Crystal	Case	Method	N–H distance in the transition state, breaking bond [Å]	ν‡ (magnitude of the imaginary frequency, fixed slab) [1/cm]	net adsorbate charge at the transition state from Bader analysis [e]	ZPE correction to the forward barrier [eV]
dissociation of adsorbed N2H4 into adsorbed NH2NH and H on PF3-precovered Ir(111) (2.9 PF3 per nm²)	simulation cell of 1.03 nm² in the surface plane	rev-vdW-DF2	1.49	1038	0.09	-0.20